Calculated properties

r2SCAN+rVV10 gives H₂Ba₂SOI₂ in Cm an avg. 1NN shell distance (Ba site) of 2.821 Å.